First-principles data

At the AM05 level, Ta2RuPt (space group C2/m) shows a density of states within about 0.2 eV of the Fermi level of 0.789 states/eV per atom.